Calculated properties

Within DFT (PBEsol), Bi on Al's site in alpha-Al2O3 (space group R-3c) (neutral) is found to have an on-site force constant of Bi along the softest direction of 16.9 eV/Å², an on-site force constant of Bi along the intermediate principal axis of 30.3 eV/Å² and a Bi self-force constant along the stiffest principal axis of 30.3 eV/Å².
Within DFT (PBEsol), indium-site bismuth in ZB indium(III) phosphide (electrically neutral) (remark: from a small supercell, whose images affect the defect strongly) is found to have a direction-independent on-site spring constant k of bismuth of 8.5 eV/Å².
Germanium-site bismuth in zinc-blende Ge0.5Si0.5 (space group F-43m, cubic) (ordered host, defect in charge state +1) was studied in HSE06 hybrid DFT, where its direction-independent on-site spring constant k of bismuth equals 12.2 eV/Å².